Computed values

We ran DFT-HSE06 on a SmMg2H7(001) slab (P41212) (half a plane of H termination above Mg, H, SmH3, H, Mg, 2 H, Mg, H, SmH3, H, Mg, 2 H, Mg, H, SmH3, H, Mg and 2 H, from the bulk band edges) (remark: 4f levels left out) and found that its ionization potential (IP) is 6.8 eV.

We ran DFT-r2SCAN on the (010) surface of RuAl2 (Fddd) (ending in Al over Ru, from the bulk band edges) and found that its ionization potential (IP) is 4.4 eV.

We ran DFT-HSE06 on the (110) surface of Cu2CdGeTeSe3 (Cm) (ending in half a plane of Cd over Se, from the bulk band edges) and found that its ionization potential (IP) is 5.5 eV.

We ran DFT-HSE06 on the (001) surface of ZnAl2Se4 (I-4) (ending in half a plane of Al over 2 Se, from the bulk band edges) and found that its ionization potential (IP) is 7.8 eV.

We ran r2SCAN+U on a ZnNiP4O12(100) slab (C2/c) (O termination above O and O, from the bulk band edges) and found that its ionization potential (IP) is 9.2 eV.

We ran DFT-HSE06 on a ZnMnS2(10-10) slab (P3m1) (MnS termination above ZnS, from the bulk band edges) and found that its ionization potential (IP) is 6.5 eV.

We ran DFT-r2SCAN on the (101) surface of La7GdO12 (I212121) (ending in LaO2 over La3O3, from the bulk band edges) and found that its ionization potential (IP) is 4.5 eV.

When a LaAu3F12(10-11) slab (R-3c) (F termination above F and F, from the bulk band edges) is calculated with DFT-r2SCAN, the ionization potential (IP) is 9.3 eV.

We ran DFT-HSE06 on the (11-20) surface of MgZnO2 (P3m1) (ending in MgZnO2 over MgZnO2, from the bulk band edges) and found that its ionization potential (IP) is 6.3 eV.

We ran DFT-r2SCAN on a cubic MgO2(110) slab (O termination above Mg2O2, from the bulk band edges) and found that its ionization potential (IP) is 6.4 eV.

When the (010) surface of Rb3AuPb4 (Pmmn) (ending in half a plane of Rb over Pb, from the bulk band edges) is calculated with DFT-HSE06 (remark: The ionisation energy lies outside the usual range, so it may be wrong), the ionization potential (IP) is 1.6 eV.

We ran DFT-HSE06 on a Sr3Te2S(10-12) slab (P-3m1) (Sr3Te2S termination above Sr3Te2S, from the bulk band edges) and found that its ionization potential (IP) is 4.7 eV.

When the (010) surface of K2LiAlP2 (Ibam) (ending in K over P, from the bulk band edges) is calculated with DFT-r2SCAN (remark: The ionisation energy lies outside the usual range, so it may be wrong), the ionization potential (IP) is 1.8 eV.

We ran r2SCAN+U on a NiP2O6(110) slab (C2/c) (half a plane of Ni termination above Ni and O, from the bulk band edges) and found that its ionization potential (IP) is 7.8 eV.

We ran DFT-HSE06 on an ordered In0.125Al0.875N(021) slab (Cm) (InAl3N4 termination above N, from the bulk band edges) and found that its ionization potential (IP) is 6.1 eV.

We ran DFT-HSE06 on a MgB7(110) slab (Imma) (half a plane of Mg termination above 2 B, from the bulk band edges) and found that its ionization potential (IP) is 5.5 eV.

We ran DFT-HSE06 on the (010) surface of CdBeS2 (Pmc21) (ending in S over Be, from the bulk band edges) and found that its ionization potential (IP) is 6.9 eV.

We ran DFT-HSE06 on a NaAg3O2(011) slab (Ibam) (half a plane of Na termination above O, from the bulk band edges) and found that its ionization potential (IP) is 4.4 eV.

We ran r2SCAN+rVV10 on a MgCd2ZnTe4(001) slab (I-4) (Mg (out of MgCd) termination above 2 Te, from the bulk band edges) and found that its ionization potential (IP) is 6.5 eV.

When an ordered GeSe0.25S0.75(001) slab (P-1) (2 Ge termination above SeS, from the bulk band edges) is calculated with DFT-HSE06, the ionization potential (IP) is 5.1 eV.

When a NaNbO2F2(100) slab (P21/c) (F termination above Na, from the bulk band edges) is calculated with DFT-HSE06, the ionization potential (IP) is 8.2 eV.

When a Sr2P2S6(100) slab (P21/c) (S termination above S and Sr, from the bulk band edges) is calculated with DFT-r2SCAN, the ionization potential (IP) is 6.1 eV.

When a spinel MnRh2O4(100) slab (half a plane of Mn termination above 2 O, from the bulk band edges) is calculated with r2SCAN+U, the ionization potential (IP) is 4.6 eV.

When a Sr2LaCu2GaO7(310) slab (Ima2) (Ga termination above O, from the bulk band edges) is calculated with DFT-HSE06, the ionization potential (IP) is 5.1 eV.

When the (110) surface of MgCdZn2O4 (I-42m) (ending in MgCdO2 over O, from the bulk band edges) is calculated with DFT-r2SCAN, the ionization potential (IP) is 5.3 eV.

When a HfS3(130) slab (Cmcm) (S termination above S (out of HfS), Hf (out of HfS), S and S, from the bulk band edges) is calculated with r2SCAN+rVV10, the ionization potential (IP) is 5.8 eV.

When a Sr4RhTaO8(021) slab (Cmmm) (half a plane of Rh termination above O, from the bulk band edges) is calculated with DFT-HSE06, the ionization potential (IP) is 4.2 eV.

When the (010) surface of Ba2ZnO3 (C2/c) (ending in half a plane of Zn4O2 over Ba2O3, from the bulk band edges) is calculated with DFT-r2SCAN, the ionization potential (IP) is 4.2 eV.

We ran DFT-HSE06 on a SiSeS(010) slab (Ima2) (Se termination above S, from the bulk band edges) and found that its ionization potential (IP) is 6.5 eV.

We ran DFT-r2SCAN on a tetragonal CuCr2O4(110) slab (I41/amd) (2 O termination above 2 Cr, from the bulk band edges) and found that its ionization potential (IP) is 5.2 eV.

We ran DFT-r2SCAN on a hexagonal Ho(OH)3(10-11) slab (half a plane of H termination above O, half a plane of H and O, from the bulk band edges) (remark: 4f levels left out) and found that its ionization potential (IP) is 5.3 eV.

We ran DFT-HSE06 on a SnP2N4(110) slab (Cmm2) (half a plane of Sn2N4 termination above 2 P, from the bulk band edges) and found that its ionization potential (IP) is 6.1 eV.